Q: What does r²SCAN-L give for CoGa₃Sc₃Sn₂ in No. 189 (remark: doubtful: it includes the strain energy of another functional's geometry)?
A: The formation energy is -0.5 eV/atom.

Q: What does LDA give for SSe₇Sn₃V in No. 6 (remark: doubtful: it includes the strain energy of another functional's geometry)?
A: The formation energy is -0.4 eV/atom.

Task: estimate the MACE-MPA-0 (machine-learned potential) result for CeSbSc in No. 139.
Answer: formation energy -0.7 eV/atom

Task: estimate the r2SCAN result for Ba₃HfO₉Sn₂ in No. 164.
Answer: formation energy -2.9 eV/atom